Formula  Space group  Case  Method  Remark  Formation energy [eV]
RbAgInCl<sub>6</sub>  C2, #5  neutral indium interstitial (In<sub>i</sub>), 27-atom supercell, referenced to the pure elements  PET-MAD-S 1.6 (machine-learned potential)  -  -5.14
Rb<sub>2</sub>KAs  P6<sub>3</sub>/mmc, #194  neutral interstitial hydrogen (H<sub>i</sub>), 32-atom supercell, referenced to the pure elements  PET-MAD-S 1.6 (machine-learned potential)  -  0.18
NpPt<sub>3</sub>  P6<sub>3</sub>/mmc, #194  neutral vacancy on the neptunium sublattice (V<sub>Np</sub>) (site 1 of 2), supercell of 32 atoms, under neptunium-rich conditions  r2SCAN-L  doubtful: it includes the strain energy of another functional's geometry  5.28
LaYGeSe  R3m  neutral Ge-on-Se antisite, 28-atom cell, from the pure elements  GGA-PBEsol  -  2.89
Sc<sub>2</sub>WBiO<sub>8</sub>  Cmmm, #65  neutral vacancy on the scandium sublattice (V<sub>Sc</sub>), 24-atom supercell, referenced to the pure elements  GGA-PBEsol  -  12.67
LaNbO<sub>4</sub>  P2<sub>1</sub>, #4  neutral vacancy on the lanthanum sublattice (V<sub>La</sub>), 24-atom supercell, referenced to the pure elements  GGA-PBEsol  -  13.75
Ge3Si  Cmcm  neutral Cu interstitial, 32-atom cell, Ge-rich  GGA-PBEsol  -  1.53
Ba2FeTaO6  Fm-3m  neutral Ta vacancy, 40-atom cell, from the pure elements  MS-B86bl  not the ground state; doubtful: it includes the strain energy of another functional's geometry  10.52